triclinic ZnGa₂Te₂S₂ in P1 by r²SCAN and r²SCAN+rVV10 -> static k value 10.5
monoclinic Ge₃AsP₂ in C2/m by r²SCAN and r²SCAN+rVV10 -> static k value 12.4
apatite-type NaSr₃Gd(PO₄)₃F by r²SCAN and HSE06 -> static k value 9.4
orthorhombic SrLaCuTeS₂ in Cmcm by r²SCAN and r²SCAN+rVV10 -> static k value 12.8
monoclinic Sr₂CoSbO₆ in C2/m by r²SCAN+U and HSE06 -> static k value 22.5
monoclinic Ba₂CrO₄ in P2₁/c by r²SCAN+U and HSE06 -> static k value 20.2
6H-BaTcO₃ by r²SCAN and HSE06 -> static k value 19.9
tetragonal Li₂PdF₆ in P4₂/mnm by r2SCAN meta-GGA -> static k value 6.2